Calculated properties

transfer of one iodine atom from SiH2I2* to the surface, leaving SiH2I*, on Cl-modified NiSi(111) (Ni/Si-terminated, 6.9 preadsorbed Cl/nm²), periodic surface cell of 1.16 square nanometres
functional: RPBE//rev-vdW-DF2
remark: the barrier may be too low, as DFT didn't follow the whole path
reverse activation barrier from the separately adsorbed products: 1.46 eV
energy of the transition state relative to the gas-phase reactant: 2.34 eV

tetragonal P42/nmc Hf0.75Zr0.25O2 with Mg substituting 6.25% of the cation sites and charge-compensating vacancies on 3.12% of the O sites, fully relaxed Hf23Zr7Mg2O62 supercell, one special quasi-random structure
functional: HSE06
remark: the same calculation in r2SCAN+rVV10 missed its lab check; the tetragonal cell is distorted, and is tetragonal only on average
mean static permittivity (at fixed strain): 29.3
lowest principal static permittivity (at fixed strain): 19.5
middle principal static permittivity (at fixed strain): 29.8
highest principal static permittivity (at fixed strain): 38.6

a shorted capacitor of polar (Pca21) Hf0.5Zr0.5O2 (111) between Pt(111) electrodes, 6 cation planes thick, ordered alloy, fcc Pt strained to fit the film, abrupt single-domain model, polarization counted from cubic fluorite, with 1/2 O added for each outermost cation at its top interface, polarized toward the top interface
functional: PBEsol on r²SCAN+rVV10 geometries
remark: not checked against measurements; an electrode reconstructed; the film became distorted at an interface
out-of-plane electric field in the film (negative if it opposes the polarization): 5.8 MV/cm

adsorbate-free Ni(111), surface Ni atom (bonded to 9 Ni, and to Cl and Mo of the adsorbate; 0.1 Å above the adsorbate-free surface's top heavy atom; one of 2 alike) beside the adsorbed product of the step MoCl5 → MoCl4* + Cl*, coverage 1.20 × 10¹⁴ cm⁻²
functional: r²SCAN+rVV10
remark: the product may have lower forms
shortest bond length Ni-Ni: 2.44 Å
longest bond length Ni-Ni: 2.55 Å
bond length Ni-Cl (to the adsorbate): 2.30 Å
bond length Ni-Mo (to the adsorbate): 2.78 Å